First-principles data

Gallium substituting for zinc (Ga_Zn) in rubidium magnesium zinc fluoride Rb₂MgZnF₆ (P4/mmm) (1 out of 4) was studied in HSE06, where its computed largest Eg near the Fermi energy equals 4.777 eV, its computed energy gap between occupied and unoccupied states equals 1.548 eV, its net magnetic moment of the simulation cell (spin only) equals 1 μ_B and its maximum site-projected spin moment equals 0.532 μ_B.
Bi substituting for As (next to 4 Ga) in In2Ga2BAs5 (I-4m2) (1 in 25) was studied in SCAN0, where its computed largest Eg near the Fermi energy equals 1.275 eV and its computed energy gap between occupied and unoccupied states equals 1.275 eV.
Within TM, a neutral silicon vacancy (V_Si) in β-H₃KSi (calculated in a cell of 40 atoms) is found to have a computed largest Eg near the Fermi energy of 1.778 eV and a computed energy gap between occupied and unoccupied states of 1.778 eV.
MgB4 (Pnma) was studied in GW (G₀W₀@r²SCAN), where its computed largest Eg near the Fermi energy equals 0.736 eV and its computed energy gap between occupied and unoccupied states equals 0.736 eV.